Calculations on Pt on Al's site in Ga3AlP4 (space group P-43m) (an ordered alloy, with the pure elements as reservoirs) with r2SCAN with HSE06 band edges (remark: a lower state may be missing; not checked against measurements) yield a formation energy for EF in the middle of the band gap of 2.27 eV and a thermodynamically stable charge state at EF = E_VBM + Eg/2 of -1 e.